DFT results

With r2SCAN, we obtain for C2Sc3 (P-3m1, no. 164) a c33 of 91.85 GPa, a c44 of 13.35 GPa and a Poisson's ratio (Voigt–Reuss–Hill average) of 0.281. With r2SCAN, we obtain for pentaniobium trisilicide (I4/mcm, no. 140) (ε = +3% along [100], all other strain components zero) an average nearest-neighbor distance of 2.585 Å, a minimum first-shell distance around Si of 2.430 Å and a longest center-to-vertex distance in the Si coordination polyhedron of 2.971 Å. Calculations on Ir2LaSiSn (I4mm, no. 107) with PET-OMat-S (machine-learned potential) yield a bulk modulus B0 of 120 GPa. Calculations on MoNi5 (P-62m) with HSE06 yield a calculated band gap of 0.00 eV.